Computed values

* ScInN2 [P-4m2], -1.5% uniaxial strain along [001]: PBEsol on HSE06 bands + spin-orbit coupling electron mobility at 300 K (mean over directions) 706.3 cm²/(V s), electron mobility at 300 K (along the stress) 565.8 cm²/(V s), electron mobility at 300 K (across the stress, on average) 776.5 cm²/(V s), hole mobility at 300 K (mean over directions) 44.01 cm²/(V s), hole mobility at 300 K (along the stress) 49.67 cm²/(V s), hole mobility at 300 K (across the stress, on average) 41.17 cm²/(V s)
* BeZn2Se3 [P3m1]: PBEsol on HSE06 bands + spin-orbit coupling electron mobility at 300 K (mean over directions) 683.7 cm²/(V s), electron mobility at 300 K (in the basal plane) 673.2 cm²/(V s), electron mobility at 300 K (along c) 704.7 cm²/(V s), hole mobility at 300 K (mean over directions) 108.5 cm²/(V s), hole mobility at 300 K (in the basal plane) 138.9 cm²/(V s), hole mobility at 300 K (along c) 47.86 cm²/(V s)
* KInS2 [I-4m2, tetragonal]: PBEsol on HSE06 bands + spin-orbit coupling electron mobility at 300 K (mean over directions) 106.1 cm²/(V s), electron mobility at 300 K (in the basal plane) 107.5 cm²/(V s), electron mobility at 300 K (along c) 103.3 cm²/(V s)
* MgZnO2 [P4/mmm, tetragonal]: PBEsol on HSE06 bands + spin-orbit coupling (remark: doubtful) electron mobility at 300 K (mean over directions) 320.1 cm²/(V s), electron mobility at 300 K (in the basal plane) 321.0 cm²/(V s), electron mobility at 300 K (along c) 318.4 cm²/(V s), electron mobility at 300 K (along the stress) 321.0 cm²/(V s), electron mobility at 300 K (across the stress, on average) 319.7 cm²/(V s)
* YAgTe2 [C2/m, monoclinic]: PBEsol on HSE06 bands + spin-orbit coupling (remark: doubtful: a label or description may not fit the structure that was computed) electron mobility at 300 K (mean over directions) 34.39 cm²/(V s)
* InAlN2 [Pmc21, orthorhombic], -2.4% (010) biaxial strain: PBEsol on HSE06 bands + spin-orbit coupling electron mobility at 300 K (mean over directions) 631.4 cm²/(V s), electron mobility at 300 K (in the strained plane, on average) 574.9 cm²/(V s), electron mobility at 300 K (normal to the strained plane) 744.2 cm²/(V s), hole mobility at 300 K (mean over directions) 35.06 cm²/(V s), hole mobility at 300 K (in the strained plane, on average) 49.61 cm²/(V s), hole mobility at 300 K (normal to the strained plane) 5.941 cm²/(V s)
* NaSrAs [F-43m, cubic]: PBEsol on HSE06 bands + spin-orbit coupling electron mobility at 300 K (mean over directions) 284.5 cm²/(V s)
* GaAlP2 [R3m, rhombohedral]: PBEsol on HSE06 bands + spin-orbit coupling electron mobility at 300 K (mean over directions) 319.1 cm²/(V s), electron mobility at 300 K (in the basal plane) 294.0 cm²/(V s), electron mobility at 300 K (along c) 369.3 cm²/(V s), hole mobility at 300 K (mean over directions) 150.7 cm²/(V s), hole mobility at 300 K (in the basal plane) 164.7 cm²/(V s), hole mobility at 300 K (along c) 122.6 cm²/(V s)
* zincblende MgSe: PBEsol on HSE06 bands + spin-orbit coupling electron mobility at 300 K (mean over directions) 313.1 cm²/(V s), electron mobility at 300 K (in the strained plane, on average) 313.1 cm²/(V s), electron mobility at 300 K (normal to the strained plane) 313.1 cm²/(V s), hole mobility at 300 K (mean over directions) 15.25 cm²/(V s), hole mobility at 300 K (in the strained plane, on average) 15.25 cm²/(V s), hole mobility at 300 K (normal to the strained plane) 15.25 cm²/(V s)
* HfSnS4 [P3m1, trigonal], -1.5% (0001) biaxial strain: PBEsol on HSE06 bands + spin-orbit coupling electron mobility at 300 K (mean over directions) 27.70 cm²/(V s), electron mobility at 300 K (in the strained plane, on average) 40.20 cm²/(V s), electron mobility at 300 K (normal to the strained plane) 2.695 cm²/(V s), hole mobility at 300 K (mean over directions) 49.53 cm²/(V s), hole mobility at 300 K (in the strained plane, on average) 74.18 cm²/(V s)
* wurtzite InN [P63mc], +1.8% shear strain between [1-100] and [11-20]: PBEsol on HSE06 bands + spin-orbit coupling electron mobility at 300 K (mean over directions) 5586 cm²/(V s); vs experimental value: unstrained InN (P63mc): electron mobility 3100 cm²/(V s) (300 K, Hall mobility, relatively pure samples)
* SrGeTe2 [R-3m]: PBEsol on HSE06 bands + spin-orbit coupling electron mobility at 300 K (mean over directions) 93.64 cm²/(V s), electron mobility at 300 K (in the basal plane) 126.6 cm²/(V s), electron mobility at 300 K (along c) 27.79 cm²/(V s)
* BeZn2Se2Te [P3m1, trigonal]: PBEsol on HSE06 bands + spin-orbit coupling electron mobility at 300 K (mean over directions) 740.9 cm²/(V s), electron mobility at 300 K (in the basal plane) 729.5 cm²/(V s), electron mobility at 300 K (along c) 763.8 cm²/(V s), hole mobility at 300 K (mean over directions) 126.7 cm²/(V s), hole mobility at 300 K (in the basal plane) 175.9 cm²/(V s), hole mobility at 300 K (along c) 28.08 cm²/(V s)
* CaMg2Sb2 [P-3m1]: PBEsol on HSE06 bands + spin-orbit coupling electron mobility at 300 K (mean over directions) 140.4 cm²/(V s), electron mobility at 300 K (in the basal plane) 180.7 cm²/(V s), electron mobility at 300 K (along c) 59.76 cm²/(V s), hole mobility at 300 K (mean over directions) 200.8 cm²/(V s), hole mobility at 300 K (in the basal plane) 143.4 cm²/(V s), hole mobility at 300 K (along c) 315.6 cm²/(V s)
* ZnSnP2 [P-4m2, tetragonal], +1% (001) biaxial strain: PBEsol on HSE06 bands + spin-orbit coupling electron mobility at 300 K (mean over directions) 1233 cm²/(V s), electron mobility at 300 K (in the strained plane, on average) 1241 cm²/(V s), electron mobility at 300 K (normal to the strained plane) 1217 cm²/(V s), hole mobility at 300 K (mean over directions) 180.3 cm²/(V s), hole mobility at 300 K (in the strained plane, on average) 176.1 cm²/(V s), hole mobility at 300 K (normal to the strained plane) 188.6 cm²/(V s); vs experimental value: ZnSnP2 (phase not stated): hole mobility 55 cm²/(V s) (5e+16 carriers per cm³, p-type)
* KTlS2 [P-6m2]: PBEsol on HSE06 bands + spin-orbit coupling electron mobility at 300 K (mean over directions) 54.55 cm²/(V s), electron mobility at 300 K (in the basal plane) 52.88 cm²/(V s), electron mobility at 300 K (along c) 57.88 cm²/(V s)
* wurtzite BeSe, +1.5% (11-20) biaxial strain: PBEsol on HSE06 bands + spin-orbit coupling (remark: doubtful) electron mobility at 300 K (mean over directions) 191.1 cm²/(V s), electron mobility at 300 K (in the strained plane, on average) 233.5 cm²/(V s), electron mobility at 300 K (normal to the strained plane) 106.4 cm²/(V s), hole mobility at 300 K (normal to the strained plane) 497.3 cm²/(V s)
* AlBNP [P3m1, trigonal]: PBEsol on HSE06 bands + spin-orbit coupling electron mobility at 300 K (mean over directions) 372.7 cm²/(V s), electron mobility at 300 K (in the basal plane) 309.2 cm²/(V s), electron mobility at 300 K (along c) 499.8 cm²/(V s), hole mobility at 300 K (mean over directions) 193.8 cm²/(V s), hole mobility at 300 K (in the basal plane) 266.5 cm²/(V s), hole mobility at 300 K (along c) 48.52 cm²/(V s)
* HgAlSbTe [R3m, rhombohedral]: PBEsol on HSE06 bands + spin-orbit coupling electron mobility at 300 K (mean over directions) 3238 cm²/(V s), electron mobility at 300 K (in the basal plane) 2896 cm²/(V s), electron mobility at 300 K (along c) 3922 cm²/(V s), hole mobility at 300 K (mean over directions) 349.0 cm²/(V s), hole mobility at 300 K (in the basal plane) 433.6 cm²/(V s), hole mobility at 300 K (along c) 179.8 cm²/(V s)
* GaS [R3m, rhombohedral], +3% (0001) biaxial strain: PBEsol on HSE06 bands + spin-orbit coupling electron mobility at 300 K (mean over directions) 457.4 cm²/(V s), electron mobility at 300 K (in the strained plane, on average) 474.8 cm²/(V s), electron mobility at 300 K (normal to the strained plane) 422.7 cm²/(V s), hole mobility at 300 K (mean over directions) 81.60 cm²/(V s), hole mobility at 300 K (in the strained plane, on average) 31.66 cm²/(V s), hole mobility at 300 K (normal to the strained plane) 181.5 cm²/(V s); vs experimental value: GaS (P63/mmc): hole mobility 5 cm²/(V s) (single crystal, 298 K, Hall mobility, p-type, under illumination, photo-Hall effect); unstrained GaS (P63/mmc): electron mobility 12 cm²/(V s) (Hall mobility)
* 3R-MoSSe, at 6 GPa: PBEsol on HSE06 bands + spin-orbit coupling electron mobility at 300 K (mean over directions) 263.9 cm²/(V s), electron mobility at 300 K (in the basal plane) 239.7 cm²/(V s), electron mobility at 300 K (along c) 312.3 cm²/(V s), hole mobility at 300 K (mean over directions) 371.3 cm²/(V s), hole mobility at 300 K (in the basal plane) 478.7 cm²/(V s), hole mobility at 300 K (along c) 156.4 cm²/(V s)
* YSc2InN4 [Cmmm], -0.5% biaxial strain in the (001) plane: PBEsol on HSE06 bands + spin-orbit coupling electron mobility at 300 K (mean over directions) 229.9 cm²/(V s), electron mobility at 300 K (in the strained plane, on average) 189.5 cm²/(V s), electron mobility at 300 K (normal to the strained plane) 310.6 cm²/(V s)
* BaCaTe2 [R3m]: PBEsol on HSE06 bands + spin-orbit coupling electron mobility at 300 K (mean over directions) 39.76 cm²/(V s), electron mobility at 300 K (in the basal plane) 42.74 cm²/(V s), electron mobility at 300 K (along c) 33.79 cm²/(V s), hole mobility at 300 K (mean over directions) 51.46 cm²/(V s), hole mobility at 300 K (in the basal plane) 32.98 cm²/(V s), hole mobility at 300 K (along c) 88.41 cm²/(V s)
* cubic BAs, uniaxially strained by +1.6% along [110]: PBEsol on HSE06 bands + spin-orbit coupling electron mobility at 300 K (mean over directions) 1696 cm²/(V s), electron mobility at 300 K (along the stress) 2729 cm²/(V s), electron mobility at 300 K (across the stress, on average) 1179 cm²/(V s), hole mobility at 300 K (mean over directions) 4507 cm²/(V s), hole mobility at 300 K (along the stress) 3748 cm²/(V s), hole mobility at 300 K (across the stress, on average) 4887 cm²/(V s)
* zinc-blende ZnSe: PBEsol on HSE06 bands + spin-orbit coupling electron mobility at 300 K (mean over directions) 737.4 cm²/(V s), hole mobility at 300 K (mean over directions) 68.75 cm²/(V s); vs experimental value: electron mobility 540 cm²/(V s) (sphalerite, 298 K), hole mobility 28 cm²/(V s) (zincblende, 300 K, intrinsic)
* GaAlB2N4 [Cm, monoclinic], -0.8% (100) biaxial strain: PBEsol on HSE06 bands + spin-orbit coupling electron mobility at 300 K (mean over directions) 65.42 cm²/(V s), electron mobility at 300 K (in the strained plane, on average) 81.34 cm²/(V s), electron mobility at 300 K (normal to the strained plane) 33.59 cm²/(V s), hole mobility at 300 K (mean over directions) 74.98 cm²/(V s), hole mobility at 300 K (in the strained plane, on average) 97.11 cm²/(V s), hole mobility at 300 K (normal to the strained plane) 30.74 cm²/(V s)
* InAl2N3 [Imm2, orthorhombic]: PBEsol on HSE06 bands + spin-orbit coupling electron mobility at 300 K (mean over directions) 657.7 cm²/(V s), electron mobility at 300 K (in the strained plane, on average) 663.5 cm²/(V s), electron mobility at 300 K (normal to the strained plane) 646.0 cm²/(V s), hole mobility at 300 K (mean over directions) 23.66 cm²/(V s), hole mobility at 300 K (in the strained plane, on average) 32.88 cm²/(V s), hole mobility at 300 K (normal to the strained plane) 5.202 cm²/(V s)
* ScAuGe [F-43m]: PBEsol on HSE06 bands + spin-orbit coupling electron mobility at 300 K (mean over directions) 198.8 cm²/(V s), electron mobility at 300 K (along the stress) 198.8 cm²/(V s), electron mobility at 300 K (across the stress, on average) 198.8 cm²/(V s), hole mobility at 300 K (mean over directions) 756.5 cm²/(V s), hole mobility at 300 K (along the stress) 756.5 cm²/(V s), hole mobility at 300 K (across the stress, on average) 756.5 cm²/(V s)
* CaMgTe2 [R-3m, rhombohedral], -3.6% (0001) biaxial strain: PBEsol on HSE06 bands + spin-orbit coupling electron mobility at 300 K (mean over directions) 96.54 cm²/(V s), electron mobility at 300 K (in the strained plane, on average) 76.86 cm²/(V s), electron mobility at 300 K (normal to the strained plane) 135.9 cm²/(V s), hole mobility at 300 K (mean over directions) 94.43 cm²/(V s), hole mobility at 300 K (in the strained plane, on average) 120.8 cm²/(V s), hole mobility at 300 K (normal to the strained plane) 41.66 cm²/(V s)
* AuGeP [R3m, rhombohedral]: PBEsol on HSE06 bands + spin-orbit coupling (remark: doubtful) electron mobility at 300 K (mean over directions) 2125 cm²/(V s), electron mobility at 300 K (in the basal plane) 1784 cm²/(V s), electron mobility at 300 K (along c) 2808 cm²/(V s), hole mobility at 300 K (mean over directions) 750.4 cm²/(V s), hole mobility at 300 K (in the basal plane) 912.2 cm²/(V s), hole mobility at 300 K (along c) 426.7 cm²/(V s)
* AlBP2 [Pmn21, orthorhombic]: PBEsol on HSE06 bands + spin-orbit coupling electron mobility at 300 K (mean over directions) 187.3 cm²/(V s), electron mobility at 300 K (along the stress) 67.67 cm²/(V s), electron mobility at 300 K (across the stress, on average) 247.1 cm²/(V s), hole mobility at 300 K (mean over directions) 259.3 cm²/(V s), hole mobility at 300 K (along the stress) 120.5 cm²/(V s), hole mobility at 300 K (across the stress, on average) 328.7 cm²/(V s)
* Hf2N2O [I4/mmm, tetragonal]: PBEsol on HSE06 bands + spin-orbit coupling electron mobility at 300 K (mean over directions) 182.3 cm²/(V s), electron mobility at 300 K (in the basal plane) 272.3 cm²/(V s), electron mobility at 300 K (along c) 2.460 cm²/(V s), hole mobility at 300 K (mean over directions) 75.06 cm²/(V s), hole mobility at 300 K (in the basal plane) 112.4 cm²/(V s), hole mobility at 300 K (along c) 0.391 cm²/(V s)